First-principles data

Y3In3Bi2O14 in C2, no. 5 by DFT (r2SCAN) -> formation energy from the elements -2.2 eV per atom
Mg2AlGa3O8 in Cm, no. 8 by MACE-MPA-0+D3(BJ) (machine-learned potential) -> formation energy from the elements -2.5 eV per atom
Ir3Zn in P4/mmm, no. 123 by DFT-PBEsol -> formation energy from the elements -0.1 eV per atom
alpha-zirconium monosilicide by r2SCAN+SOC -> formation energy from the elements -1.0 eV per atom; vs expt.: formation enthalpy -37 kcal/mol (FeB type, 298 K)
CsInBr3 in Fm-3m, no. 225 by SCAN+rVV10 -> formation energy from the elements -1.6 eV per atom
CoNiZnGe in I-4m2 by DFT (r2SCAN) -> formation energy from the elements -0.1 eV per atom
NbPdGa in I4mm, no. 107 by DFT (r2SCAN) -> formation energy from the elements -0.5 eV per atom
InGaPBi in P3m1, no. 156 by hybrid DFT (HSE06) -> formation energy from the elements -0.2 eV per atom
In2GaNAs2 in Imm2, no. 44 by hybrid DFT (HSE06) (remark: doubtful: it includes the strain energy of another functional's geometry) -> formation energy from the elements -0.1 eV per atom
MoWTi2Si4 in Pmm2 by optB88-vdW (remark: doubtful: it includes the strain energy of another functional's geometry) -> formation energy from the elements -0.2 eV per atom
YTaB4 in P6/mmm, no. 191 by hybrid DFT (HSE06) (remark: doubtful: it includes the strain energy of another functional's geometry) -> formation energy from the elements -0.8 eV per atom
InGa4Bi5 in I-4m2 by r2SCAN+SOC -> formation energy from the elements 0.0 eV per atom
BaSrAlTaO6 in F-43m by DFT (r2SCAN) -> formation energy from the elements -3.4 eV per atom
SnGe13 in I-4m2 by DFT (LDA) (remark: doubtful: it includes the strain energy of another functional's geometry) -> formation energy from the elements 0.0 eV per atom
ScInZr4N6 in C2/m, no. 12 by DFT (r2SCAN) -> formation energy from the elements -1.6 eV per atom
NbS2IBr in P-1 by rVV10 -> formation energy from the elements -1.0 eV per atom
YZr2N3 in I4/mmm, no. 139 by DFT-PBEsol -> formation energy from the elements -1.9 eV per atom
Sc2O2S (scandium oxysulfide) in P-3m1, no. 164 by DFT (r2SCAN) -> formation energy from the elements -3.4 eV per atom; vs expt.: Sc2O2S (hexagonal, P63/mmc): formation enthalpy -1828 kJ/mol (298 K)
In2Ga5AlN8 in P3m1, no. 156 by MS0 -> formation energy from the elements -0.4 eV per atom
BaRh6Si4 in P-6m2, no. 187 by BLYP -> formation energy from the elements -0.6 eV per atom
Ba2SrAs2 in P-3m1, no. 164 by RPA@r2SCAN -> formation energy from the elements -1.2 eV per atom
Rb2CdZnF6 in Fm-3m, no. 225 by SCAN (remark: doubtful: it includes the strain energy of another functional's geometry) -> formation energy from the elements -2.8 eV per atom
Ag2ZnSiS2Te2 in Fmm2, no. 42 by r2SCAN+SOC -> formation energy from the elements -0.3 eV per atom
Hf2V2CN3 in P4/mmm by DFT (r2SCAN) (remark: doubtful) -> formation energy from the elements -1.4 eV per atom